bare wurtzite ZnO(10-10) surface, surface O atom (bonded to 3 Zn, and to Hf of the adsorbate; 0.2 Å below the adsorbate-free surface's top heavy atom; one of 2 alike) beside intact adsorbed HfCl4, coverage 0.75 per nm² / r2SCAN ΔSCF on r2SCAN+rVV10 geometries (remark: its lab check passed, but had no case like this) / core-level O 1s binding energy (from the vacuum level of the adsorbate-free surface, calibrated to one measured line): 535.83 eV / core-level O 1s binding-energy shift (relative to the substrate's own line): 0.37 eV / initial-state part of the O 1s shift (relative to the substrate's own line): 0.28 eV / final-state (screening) part of the O 1s shift (relative to the substrate's own line): 0.09 eV
HfO<sub>2</sub>(-111) (monoclinic, clean surface), O atom (bonded to C, and to Hf of the surface) of intact adsorbed acetone, coverage 0.76 per nm² / HSE06 ΔSCF on r2SCAN+rVV10 geometries (remark: its lab check passed, but had no case like this; a bond of the surface opens) / core-level O 1s binding energy (from the vacuum level of the adsorbate-free surface, calibrated to one measured line): 535.80 eV / core-level O 1s binding-energy shift (relative to the substrate's own line): 0.31 eV